DFT results

Ga2PdIr (Fm-3m) by DFT (r2SCAN) -> calculated band gap 0.0 eV